Computed values

Q: What does RPBE give for a single Ir adatom at an A step (with a square microfacet) of Pd(111) (remark: the same calculation in r2SCAN+rVV10 missed its lab check on metal adatoms; the adatom is metastable, as it's lower once it enters or rearranges the surface; functionals disagree on its spin; the slab's magnetism may be an artefact)?
A: The adsorption energy at the step's foot, from the free atom (negative if bound) is -4.803 eV.

Task: estimate the DFT-PBEsol result for a single Zr adatom at a B step (with a triangular microfacet) of Ru(0001) (remark: the same calculation in r2SCAN+rVV10 missed its lab check on metal adatoms).
Answer: adsorption energy at the step's foot, from the free atom (negative if bound) -8.348 eV

Task: estimate the RPBE result for a single Sn adatom at an A step (with a square microfacet) of Hf(0001) (remark: the same calculation in r2SCAN+rVV10 missed its lab check on metal adatoms; the slab's magnetism may be an artefact).
Answer: adsorption energy at the step's foot, from the free atom (negative if bound) -4.194 eV

Task: estimate the DFT-PBEsol result for Fe/Au(100), single adatom at a close-packed step (remark: the same calculation in r2SCAN+rVV10 missed its lab check on metal adatoms).
Answer: adsorption energy at the step's foot, from the free atom (negative if bound) -4.244 eV

Q: What does RPBE give for Zn/Rh(100), single adatom at a close-packed step (remark: the same calculation in r2SCAN+rVV10 missed its lab check on metal adatoms)?
A: The adsorption energy at the step's foot, from the free atom (negative if bound) is -1.976 eV.

Q: What does RPBE give for a single Ir adatom at an A step (with a square microfacet) of Pt(111) (remark: the same calculation in r2SCAN+rVV10 missed its lab check on metal adatoms; functionals disagree on its spin)?
A: The adsorption energy at the step's foot, from the free atom (negative if bound) is -5.275 eV.

Task: estimate the DFT-PBEsol result for Ir/Ag(100), single adatom at a close-packed step (remark: the same calculation in r2SCAN+rVV10 missed its lab check on metal adatoms; the adatom is metastable, as it's lower once it enters or rearranges the surface).
Answer: adsorption energy at the step's foot, from the free atom (negative if bound) -5.222 eV

Q: What does RPBE give for a single Zn adatom at an A step (with a square microfacet) of Os(0001) (remark: the same calculation in r2SCAN+rVV10 missed its lab check on metal adatoms)?
A: The adsorption energy at the step's foot, from the free atom (negative if bound) is -1.950 eV.

Task: estimate the RPBE result for Ni/Al(100), single adatom at a close-packed step (remark: the same calculation in r2SCAN+rVV10 missed its lab check on metal adatoms; the adatom is metastable, as it's lower once it enters or rearranges the surface).
Answer: adsorption energy at the step's foot, from the free atom (negative if bound) -4.650 eV

Task: estimate the RPBE result for a single Bi adatom at an A step (with a square microfacet) of Ir(111) (remark: the same calculation in r2SCAN+rVV10 missed its lab check on metal adatoms).
Answer: adsorption energy at the step's foot, from the free atom (negative if bound) -4.526 eV

Q: What does DFT-PBEsol give for a single Zn adatom at an A step (with a square microfacet) of Cu(111) (remark: the same calculation in r2SCAN+rVV10 missed its lab check on metal adatoms)?
A: The adsorption energy at the step's foot, from the free atom (negative if bound) is -1.971 eV.

Task: estimate the RPBE result for Sn/Nb(110), single adatom at a close-packed step (remark: the same calculation in r2SCAN+rVV10 missed its lab check on metal adatoms; the slab's magnetism may be an artefact).
Answer: adsorption energy at the step's foot, from the free atom (negative if bound) -4.382 eV

Task: estimate the RPBE result for one adsorbed Ti atom at a B-type step (triangular, {111}-like step face) on Ti(0001) (remark: the same calculation in r2SCAN+rVV10 missed its lab check on metal adatoms; functionals disagree on its spin).
Answer: adsorption energy at the step's foot, from the free atom (negative if bound) -4.656 eV

Task: estimate the RPBE result for a single Ta adatom at a close-packed step of Ni(100) (remark: the same calculation in r2SCAN+rVV10 missed its lab check on metal adatoms; the adatom is metastable, as it's lower once it enters or rearranges the surface).
Answer: adsorption energy at the step's foot, from the free atom (negative if bound) -7.183 eV

Task: estimate the DFT-PBEsol result for a single Cu adatom at an A step (with a square microfacet) of Mg(0001) (remark: the same calculation in r2SCAN+rVV10 missed its lab check on metal adatoms; the adatom is metastable, as it's lower once it enters or rearranges the surface).
Answer: adsorption energy at the step's foot, from the free atom (negative if bound) -3.558 eV